Compound; Space group; Theory; Volume [Å³ per atom]
YCuO3 (yttrium copper oxide); Pnma; r²SCAN; 11.2
BaNb5O8; P4/m; r²SCAN; 12.9